Simulation summary

crystal  space group  method  remark  highest spin moment of any atom [μ_B]
TiF2  Fm-3m  DFT (LDA)  -  1.731
titanium dibromide  No. 225  WC  -  1.477
CoNi<sub>3</sub>Al<sub>4</sub>  No. 229  DFT-PBE  doubtful  0.592